Simulation summary

Compound; Space group; Case; Method; Result
Pt8Ge; I4/mmm; (301) surface; DFT (r2SCAN); "hydrogen adsorption energy calculated with the r²SCAN functional -0.56 eV; oxygen adsorption energy calculated with the r²SCAN functional 1.01 eV; r2SCAN-calculated ΔΔE_ads(H − O) -1.57 eV"
Rb2TcBr4Cl2; I4/mmm; -; r2SCAN+rVV10; magnetic moment 0.00 μB per atom